Computed values

SG4 predicts that the (100) surface of Rb4GaI5 in I4 (5.6 Å film) has a computed Eg^dir of 2.890 eV.

HSE06 hybrid DFT gives the (110) surface of Cd2OS in Cmc21 (10.5 Å film) (remark: doubtful: the cells may differ in a second way, such as a distortion that only some of them made, so their differences needn't come from the stated change) a computed Eg^dir of 1.738 eV.